First-principles data

The ligand transfer F* + Si(CH3)3(NMe2) → NMe2* + SiF(CH3)3, which hands NMe2 to the added Al atom (originally bonded to 5 F) on α-AlF3(01-12) carrying one AlF3 adspecies (surface area of 1.92 nm² per cell) was studied in RPBE//r2SCAN+rVV10 (remark: r2SCAN+rVV10 missed its lab check on barriers), where its E(TS) − E(adsorbed state) equals 1.88 eV, its ETS relative to the separated reactants equals 1.38 eV and its activation energy of the reverse reaction, measured from the adsorbed products equals 1.17 eV.

the reactant complex of the gas-phase protolysis WCl4F + HF → WCl3F2 + HCl (doublet) was studied in r2SCAN-D4//ωB97X-D3(BJ) (remark: not checked against measurements; strong spin-orbit coupling is left out), where its relative enthalpy at 298 K (vs. separated reactants) equals -31.5 kJ mol⁻¹.

Ga-site Re in β-Ga2O3 in C2/m (6-fold O-coordinated Ga site, mean distance 2.00 Å, total magnetic moment 1 μB for q = +3 and 2 μB for q = +2) was studied in HISS (remark: the carrier changes its orbital on the way; the host also self-traps holes; such barriers missed their lab check, and real ones can be far lower), where its classical hole trapping barrier from configuration-coordinate potential energy curves, defect charge +2 before capture equals 0.03 eV and its nonradiative hole capture barrier in the Marcus approximation, charge state +2 before capture equals 0.02 eV.

inward diffusion of H at the Co/Si-terminated CoSi2(110) surface (the most weakly bound atom of an adsorbed layer of 9.9 H atoms/nm² (8 per cell), with the others left on the surface, from its most stable site up to 2.15 Å deep to that 2.15 to 4.3 Å deep, no tunneling) was studied in RPBE + harmonic transition-state theory on rescaled rev-vdW-DF2 geometries and vibrations (remark: not checked against measurements), where its log10 k (k in s⁻¹) at 200 °C equals 10.6, its log10 k (k in s⁻¹) at 300 °C equals 11.0 and its log10 k (k in s⁻¹) at 400 °C equals 11.3.

Ga-site Ir in zinc-blende GaP (μ_tot(q = +2) = 0 μB, μ_tot(q = +1) = 1 μB) was studied in r2SCAN meta-GGA (remark: such values missed their lab check), where its FWHM at 0 K of the luminescence from electron capture by a centre of charge +2 equals 0.14 eV.

Within DFT (PBEsol), the band of the symmetric C-H stretch of CH2 bonded to C and N (one mode per cell) at the reacting site after the step (O)2Hf(NEtMe)2* + H2O → (O)2Hf(NEtMe)(OH)* + HNEtMe (earlier: Hf(NEtMe)4 binds at O-H and loses NEtMe as HNEtMe, then the grafted group loses NEtMe as HNEtMe to another O-H) on amorphous SiO2 with a surface OH density of 4.1 nm⁻² (in-plane cell area of 1.5 nm²) (remark: not checked against measurements; one small patch, and a learned potential made the glass; the product may have lower forms) is found to have a per-cell infrared absorption intensity for light polarized normal to the surface of 8.2 km/mol.

SiHCl3 adsorbed on Ni-terminated δ-Ni2Si(100) (axes b < a < c) precovered with 2.9 CH2CHCH2 per nm² (1.05 nm² cell) was studied in optB88-vdW//rev-vdW-DF2 (remark: the same calculation in rev-vdW-DF2 missed its lab check on clean surfaces; the layer rearranges into a higher form than its reference, and a lower one may exist; a pose with a barely broken bond is lower; an adsorbed state may be short-lived; it may split as it lands), where its adsorption energy difference from the bare surface (positive if weaker) equals 0.78 eV.

An In atom (bonded to 5 O at 2.10 to 2.23 Å) in amorphous indium zinc oxide with an atomic In:Zn ratio of 2:1 (quenched structure 8, no defects) was studied in HSE06 on r2SCAN geometries (remark: such values missed their lab check, which had only other elements; a learned potential made the glass), where its ¹¹⁵In C_Q equals 295 MHz.

An O atom (neighbours Zn at 2.04 Å (which has 4 O), In at 2.11 Å (5 O), In at 2.15 Å (6 O), In at 2.20 Å (5 O)) in a-InGaZnO4 (low density, 4.75 g/cc) (pristine, quenched model 5, 1 eV broadening, energies calibrated against the measured ZnO peak) was studied in r2SCAN with a full core hole (remark: such values missed their lab check; a learned potential made the glass), where its O K-edge onset energy (σ = 0.25 Mb) equals 531.71 eV, its O K-edge XAS centroid (528–548 eV) equals 538.50 eV, its O K-edge XAS peak position (1st of 3 peaks) equals 533.6 eV, its O K-edge absorption peak energy (2nd of 3 peaks) equals 536.8 eV and its energy of the 3rd of 3 peaks in the O K-edge XAS spectrum equals 539.8 eV.

lanthanum-doped Hf0.25Zr0.75O2, monoclinic P21/c polymorph, 6.25% cation-site substitution, 1.56% of O sites vacant as compensation (zero stress, one Zr23Hf7La2O63 special quasirandom structure (SQS)) was studied in r2SCAN+rVV10 (remark: not checked against measurements), where its isotropic aggregate bulk modulus, (KV + KR)/2 equals 155 GPa and its Hill-averaged shear modulus equals 89 GPa.

The recoil ejection of O from the surface of fluorinated (-111) surface of monoclinic ZrO2 with 18.0 fluorine atoms per square nanometer (θ = 25° from the outward normal, φ random over open azimuths, O with 3 O-Zr surface bonds sitting 1.89 Å beneath the highest atom, 1.33 nm² cell, T = 0 K) was studied in r2SCAN+rVV10 on r2SCAN geometries (remark: not checked against measurements), where its unrelaxed binding energy of O (cost of removal as a neutral atom, all atoms fixed) equals 9.62 eV.

Within r2SCAN meta-GGA, an O atom (bonded to 4 In; 3.60 Å from the defect) at an O vacancy (charge 0; the missing O was bonded to 3 In; nearest metals In at 1.5 Å, In at 1.9 Å, In at 2.7 Å, In at 2.8 Å and Zn at 2.9 Å) in amorphous In-Zn oxide (In:Zn = 5:1) (remark: not checked against measurements; a learned potential made the glass; with the core hole its sign may differ) is found to have an initial-state O 1s core-level shift (CLS) from the mean O binding energy in the defect-free film of 0.10 eV and an O 1s BE shift (initial state only, same atom, defective minus pristine) of -0.03 eV.

Within HSE06 on r2SCAN+rVV10 geometries, Ti-doped antipolar orthorhombic Pbca Hf0.5Zr0.5O2 with 12.5% of the cation sites occupied by Ti (coherent with the (001) plane of the polar phase at -2% biaxial strain, in its own most stable orientation, one SQS supercell (Hf14Zr14Ti4O64)) (remark: not checked against measurements) is found to have a calculated band gap (counting any defect levels) of 4.58 eV.

Within r2SCAN+rVV10, interstitial H in galena (PbS) in Fm-3m is found to have a net atomic charge of H from Bader analysis, defect charge state +1 of -0.04 e and a net atomic charge of H from Bader analysis, defect charge state -1 of -0.46 e.

Within r2SCAN+rVV10, a short-circuited CoAl/PbZr0.5Ti0.5O3/CoAl (001) heterostructure with Co-terminated CoAl and with PbZr0.5Ti0.5O3 in the tetragonal P4mm phase (16 cation planes thick, ending in (Zr,Ti)O2 below and PbO above, ordered alloy, CsCl-type CoAl strained to fit the film, abrupt single-domain model, polarized toward the top interface, planes counted from the interface that the polarization points away from) (remark: not checked against measurements) is found to have a Bader charge averaged over the cations in cation plane 7 of 2.46 e, a Bader charge averaged over the cations in cation plane 8 of 1.40 e, a Bader charge averaged over the cations in cation plane 9 of 2.46 e, a Bader charge averaged over the cations in cation plane 10 of 1.40 e, a Bader charge averaged over the cations in cation plane 11 of 2.46 e and a Bader charge averaged over the cations in cation plane 12 of 1.40 e.

Within r2SCAN meta-GGA, vacancy-mediated migration of Ge in Ir1 Si1 in Pnma (substitutional on the Si site, paired with a Si vacancy, b < a < c setting) is found to have a QTAIM (Bader) net atomic charge of Ge at the saddle point of 0.50 e, a local magnetic moment on Ge in the transition state of 0 Bohr magnetons, a saddle-point relaxation volume of 0.9 Å³, a d_min(Ge-Si) at the TS of 2.42 Å and a d_min(Ge-Ir) at the TS of 2.44 Å.